Computed values

With ωB97M-V//ωB97X-D3(BJ), we obtain for gaseous Nb(NH2)4 (name: tetraamidoniobium) (remark: a ground state's spin is unsure; the ion is at best metastable) a Nb 4d character of the added electron's orbital in the geometry-optimised anion of 60 %, a Nb 5s character of the added electron's orbital in the geometry-optimised anion of 20 %, a N 2p character of the added electron's orbital in the geometry-optimised anion of 16 % and an RMS radius of the excess-electron orbital in the relaxed anion of 1.8 Å.
With HSE06, we obtain for Ru in an interstitial position (Ru_i) in monoclinic hafnium dioxide (spin-polarized, total moment 1 μB at charge state +1 and 0 μB at charge state 0) a mass-weighted displacement ΔQ between charge states +1 and 0 of 2.75 amu^½ Å and a maximum displacement of any atom between the q = +1 and q = 0 geometries of 0.14 Å.
Calculations on a surface Rh atom (bonded to 9 Rh, and to C and Ga of the adsorbate; 0.2 Å above the adsorbate-free surface's top heavy atom) beside reacted GaMe3 (split into CH3Ga (on Rh) and 2 × CH3 (on Rh)) on uncovered (111) face of rhodium (1.01 nm⁻² coverage) with PBEsol ΔSCF on r2SCAN+rVV10 geometries (remark: its lab check passed, but had no case like this; other products may be lower) yield a BE(Rh 3d5/2) relative to the Fermi edge with single-line experimental calibration of 307.07 eV and a Rh 3d5/2 chemical shift referenced to the substrate's own Rh 3d5/2 line of -0.15 eV.
With HSE06, we obtain for the B–vacancy pair (B_Si–V_Si) in diamond cubic elemental silicon (space group Fd-3m, no. 227) (charge -1, spin 1, about C3v symmetry, nucleus: Si with 3 Si at 2.36 to 2.37 Å, with the most spin, mean of 3 alike) (remark: the isotropic part lacks core polarization) a Fermi-contact hyperfine coupling a for silicon-29 of -242 MHz and a ²⁹Si anisotropic HFCC A_aniso (A∥ = A_iso + 2A_aniso) of -18.8 MHz.
With r2SCAN with semicore states, we obtain for an O atom (bonded to 3 In at 2.03 to 2.18 Å) in a-InGaZnO (In:Ga:Zn = 4:2:3) (pristine structure from quench run 6) (remark: such values missed their lab check; a learned potential made the glass) a ¹⁷O quadrupole coupling constant (C_Q) of 5.12 MHz.
Calculations on Ge-doped Pca21 ZrO2, 6.25% of cation sites, with (010)-layered dopants occupying adjacent cation planes in sequence (at zero stress, Zr30Ge2O64 supercell without domain walls, tensor axes: 1 long axis, 3 along P (P = 0 in fluorite)) with PBEsol (remark: not checked against measurements) yield an elastic stiffness constant C44 of 70 GPa, an elastic stiffness constant C55 of 60 GPa and an elastic stiffness constant C66 of 100 GPa.
Calculations on the reaction Ta(NH)Cl3* → Ta(NH)Cl2* + Cl* on N-terminated ε-TaN(10-11) with r2SCAN+rVV10//rev-vdW-DF2 (remark: the same calculation in rev-vdW-DF2 missed its lab check; no saddle, as the path falls straight to the products; the top lies below the separated reactants or products) yield a top of the proposed energy profile, referenced to the adsorbed reactant of -0.02 eV.
With ωB97M-V//PBE0-D3(BJ), we obtain for the gas-phase reaction cyclo[C(CH2CH3)(SiH3)CHCHCHCH] → cyclo[CH(CH2CH3)CHCHCHCH] + SiH2 (remark: this method missed its lab check on main-group barriers) a ΔH‡ at 298 K for one step of 290.6 kJ/mol.
Calculations on the gas-phase ion-pair formation e⁻ + Si(iPr)Cl2 → SiCl2⁻ + iPr⁺ + e⁻ with r2SCAN-D4//ωB97X-D3(BJ) (remark: not checked against measurements) yield a thermodynamic energy threshold E_thr at 0 K of 7.87 eV.
With PBEsol ΔSCF on r2SCAN+rVV10 geometries, we obtain for a surface F atom (bonded to Al; 1.0 Å above the adsorbate-free surface's top heavy atom) beside intact adsorbed BF3 on a-Al2O3 with F coverage of 7.2 nm⁻² (0.90 nm⁻² coverage) (remark: its lab check passed, but had no case like this; one small patch, and a learned potential made the glass; the surface is metastable, as it has a lower form; a bond of the surface opens) a F 1s binding energy (referenced to the vacuum level of the adsorbate-free surface, calibrated to one measured line) of 691.20 eV.
Calculations on the surface dissociation step SiH2SiH2(ad) → 2 SiH2(ad) on CoSi(100), Co/Si termination with r2SCAN+rVV10//rev-vdW-DF2 (remark: not checked against measurements; the slab's lower magnetic state isn't used) yield a reaction energy relative to isolated adsorbed species, without coadsorbate interactions of 0.13 eV.
With B3LYP-D4/C-PCM with no outer waters, we obtain for the aqueous [Ir(NH3)6]³⁺ ion (six-coordinate octahedral, total spin 0) a N-H bond distance (most positive H) of 1.025 Å, a vibrational zero-point energy of 629.1 kJ/mol, a harmonic wavenumber of the symmetric Ir–ligand stretch of 518 cm⁻¹ and a number of atoms coordinated to Ir of 6.
With r2SCAN+rVV10, we obtain for the reaction HfCp(OMe)3 → C8H13HfO3* + H* (by C-H scission; HfCp(OMe)3 = (cyclopentadienyl)trimethoxohafnium) at a full inhibitor layer of butanethiol (bound by BuSH → C4H9S* + ½ H2; 5.7 per nm²), less one molecule per cell, on clean (0001) facet of Ru (cell footprint 1.57 nm²) (remark: not checked against measurements) a ΔE_rxn (separated reactants → adsorbed products) of -0.14 eV.
Calculations on the aqueous cleavage of the Si-N bond of SiF3-NHSiH3 (a cluster model of silicon nitride) by HF (3 further explicit waters, etchant at 1 mol/L, associative path) with LC-ωPBE-D3(BJ)/SMD//B3LYP-D4 (remark: this method missed its lab check) yield a Gibbs energy change ΔG for forming the prereaction complex from the separated reactants at 25 °C of 29.4 kJ/mol, a ΔG_TS1 vs. isolated reactants (Si–F bond making plus 2 H transfers, T = 25 °C) of 34.9 kJ/mol, a relative free energy ΔG of the adduct IM1 at 25 °C (separated reactants taken as zero) of -2.3 kJ/mol, a ΔG(TS2, 2 H transfers) vs. separated reactants at 25 °C of -1.6 kJ/mol, a G_rel of intermediate 2 (adduct, 25 °C, reference: reactants at infinite separation) of -23.0 kJ/mol and a relative Gibbs energy of the third transition state (Si-O bond formation, 25 °C, separated reactants = 0) of -8.9 kJ/mol.
Calculations on the aqueous cleavage of the Sn-O bond of Sn(OH)3-OIn(OH)2(H2O) (a cluster model of an oxide of In, Ga, Zn or Sn, such as IGZO or ITO) by HF (pathway with the entering group first bound to the metal, at 1 M etchant with 3 more explicit waters) with PBE0-D3(BJ)/SMD//B3LYP-D4 (remark: this method missed its lab check; the metal has fewer neighbors than in many solids, so may react far more easily than its film; the metal may hold too few waters; ωB97M-V's barriers on metals are below measured ones; forms with a further bridge, which can be much lower, were left out) yield a ΔG‡ at 25 °C (maximum rise in G from the reactants or any prior minimum) of 48.8 kJ/mol and a log10(k_Eyring/s⁻¹) per bond at 25 °C with 1 mol/L etchant of 4.2.
Calculations on beta-brass (CuZn) with RPBE (remark: not checked against measurements) yield an electron-phonon coupling parameter of 0.358, a transport EPC constant λ_tr of 0.392 and an ω_log of 10.2 meV.
With r2SCAN-D4/SMD//B3LYP-D4 with 12 explicit outer waters, we obtain for the aqueous equilibrium C6H13NO4 ⇌ C6H12NO4⁻ + H⁺ (ligand, in any protonation state: bicinate) (remark: the method's mean absolute error on like measurements is 2.0 log units) a pK_a at 25 °C of 7.7.
Calculations on an O vacancy near the interface of orthorhombic Hf0.5Zr0.5O2(100) on amorphous SiO2 (3.0 Å into the orthorhombic Hf0.5Zr0.5O2 from interface 1, at a site bonded to 2 Hf + 2 Zr) with r2SCAN (remark: one site in one model; a nearby site is lower; a lower state of another sort isn't counted; the same calculation in HSE06 missed its lab check) yield a U_eff (q = +1) of 0.13 eV.
Calculations on a free-standing (100) film of 2 cation layers cut from polar orthorhombic (Pca21) Hf0.5Zr0.5O2 (polar axis c, Hf and Zr in alternate planes, with 2 H2O taken up on each face per 26 Å² cell) with r2SCAN+rVV10 (remark: this method missed its lab check) yield a γ_surf (mean of both faces, relative to the crystal and free H2O at 0 K) of -0.08 J m-2.
Calculations on a F–vacancy defect pair (F_O–V_Ga) in β-gallia (space group C2/m, no. 12) (charge +1, spin 3/2, on the Ga site with 4 O at a mean 1.84 Å and the O site with 3 Ga at a mean 1.91 Å, about Cs symmetry, nucleus: Ga with 6 O at 1.91 to 2.12 Å, 4.51 Å from the atom with the most spin) with HSE06 (remark: the ground state is unsure; the isotropic part lacks core polarization) yield a Fermi contact term for ⁶⁹Ga of -27.1 MHz and a Ga-69 dipolar hyperfine constant A_dip (A∥ = A_iso + 2A_dip) of 0.43 MHz.
Calculations on an ordered monolayer of the thiol C12H26S (R-SH → RS* + H*, R = dodecyl, H* on a surface anion) on bare wurtzite ZnO(10-10) (2.98 molecules per square nanometre, with 1 in the computational cell) with BEEF-vdW on rev-vdW-DF2 geometries (remark: not checked against measurements) yield a grafting energy per molecule from the vapour onto the ungrafted surface (favourable when negative) of -2.44 eV.
With r2SCAN+rVV10, we obtain for the etch step SF4(g) → F (on 1 Ti) + SF3 (on 1 O and 1 Ti) (SF4 breaking its S-F bond) on bare (001) face of tetragonal-phase SrTiO3, terminated by a TiO2 plane (simulation cell with a 1.21 nm² cross-section parallel to the surface) (remark: not checked against measurements) a reaction energy ΔE_r from the isolated reactants to the product of -1.95 eV.
Calculations on tricarbonyl(1,3-cyclohexadiene)ruthenium adsorbed on a full inhibitor layer of (dimethylamino)trimethylsilane (bound by SiMe3(NMe2) + H* → SiC3H9* + C2H7N; 2.8 per nm²) on amorphous SiO2 with 4.1 OH per nm² (1.45 nm² cell) with transition-state theory on HSE06-D3(BJ)//r2SCAN+rVV10 (remark: not checked against measurements; one patch of a glass that a learned potential made; the slab has a lower form; with estimated vibrations) yield a log10 of the rate constant for non-dissociative desorption in s⁻¹ at 150 °C of 12.6.
Calculations on gaseous MoO⁻ (quartet, anion of: molybdenum monoxide) with ωB97X-D3(BJ) (remark: a ground state's spin is unsure) yield a stockholder (Hirshfeld) charge on Mo of -0.50 e, a stockholder (Hirshfeld) charge on O of -0.50 e, a Hirshfeld spin density on Mo of 2.95 and a Hirshfeld spin density on O of 0.05.
Calculations on a nitrogen–silicon divacancy (V_N–V_Si) in beta-trisilicon tetranitride (space group P63/m, no. 176) (on N bonded to 3 Si at 1.73 Å on average, magnetization 0 μB per cell at charge -1 and 1 μB per cell at charge -2, not the lowest-energy form at charge -1) with DD-r2SCAN (remark: a lower electronic state was found; one charge is never the lowest (negative U)) yield a double acceptor level (1-/2-) above E_v of 0.85 eV and a double acceptor level (1-/2-) below E_c of 6.10 eV.
Calculations on the aqueous cleavage of the Si-O bond of Si(CH3)3-OSi(OH)3 (a cluster model of a silylated oxide or low-k film) by NH2OH (by its O) (direct mechanism with no adduct intermediate, 3 additional explicit waters, etchant concentration 1 mol/L) with ωB97M-V/SMD//B3LYP-D4 (remark: this method missed its lab check; a lower path may exist) yield a ΔG‡ at 25 °C (maximum rise in G from the reactants or any prior minimum) of 117.4 kJ/mol, a log10(k_Eyring/s⁻¹) per bond at 25 °C with 1 mol/L etchant of -7.8 and a base-10 logarithm of the second-order rate constant per bond in L/(mol·s) from the Eyring equation at 25 °C and infinite dilution of -7.8.
With r2SCAN with HSE06 band edges, we obtain for a H-for-O substitution (H_O) in wurtzite beryllium monoxide (space group P63mc, no. 186) (remark: the carriers may be the host's own; the host's gap may be too narrow; this method missed its lab check) a transition level (1+/1-) above E_v of 7.22 eV and a transition level (1+/1-) below E_c of 2.35 eV.
With scalar-relativistic CCSD(T), we obtain for an isolated system of one neutral selenium atom and one neutral rubidium atom (lowest-energy state found, with respect to the isolated atoms) (remark: not checked against measurements) a pair potential V(r) at r = 0.35 Å of 5467.6 eV, a pair potential V(r) at r = 0.4 Å of 3804.3 eV, a pair potential V(r) at r = 0.45 Å of 2717.0 eV, a pair potential V(r) at r = 0.5 Å of 2011.4 eV, a pair potential V(r) at r = 0.6 Å of 1118.8 eV and a pair potential V(r) at r = 0.7 Å of 632.4 eV.
Calculations on an H atom (neighbours Ga at 1.57 Å (which has 3 O), Zn at 1.88 Å (4 O); nearest O at 2.61 and 2.62 Å) at an O vacancy holding one H (charge +1; as H on metal; the missing O was bonded to 2 Ga and 1 Zn; nearest metals Ga at 1.8 Å, Zn at 2.0 Å, Ga at 2.5 Å, Zn at 3.1 Å and Ga at 3.3 Å) in amorphous gallium zinc oxide with an atomic Ga:Zn ratio of 2:1 with LAK on r2SCAN geometries (remark: such values missed their lab check, which had only other elements; a learned potential made the glass) yield an electric quadrupole coupling constant C_Q of the ²H nucleus of 0.099 MHz and an EFG asymmetry parameter η of 0.04.
With HSE06 (partly with r2SCAN force constants) + T-matrix and Boltzmann transport, we obtain for a Mn-for-Ga substitution (Mn_Ga) in wurtzite gallium mononitride (charge state 0, 4 unpaired spins, defect concentration 1e20 cm⁻³, at 300 K in the relaxation time approximation) (remark: the same calculation in r2SCAN missed its lab check; leaves out scattering by the defect's spin or reorientation; from a small supercell, whose images affect the defect strongly) a frequency at which the cumulative κ_L reaches 50% of its total of 3.0 THz and a phonon mean free path ℓ at which the normalised accumulated κ is 50% of 120 nm.
Calculations on a regular Si-N bond near the interface of Si3N4 on the polar faces of GaN (1.1 Å into the amorphous Si3N4 from interface 2, the N face, (000-1), of GaN against Si3N4, total charge 0, reaction: Si-N + H2O → Si-OH + H-N) with r2SCAN+rVV10 (remark: one path at one site in one model; the bonds that change differ from those named; an end point may not be fully relaxed; may include a change elsewhere in the stack; more than one step, with one saddle converged; the path dips below its end; not checked against measurements) yield a reverse energy barrier of 1.71 eV.
With binary-encounter-Bethe (BEB) theory on Hartree-Fock orbitals with an ωB97M-V threshold, we obtain for gaseous SeO3 (name: selenium trioxide) (remark: not checked against measurements) a total EI cross section (200 eV) of 5.77 Å², a total EI cross section (500 eV) of 3.63 Å² and a total EI cross section (1000 eV) of 2.26 Å².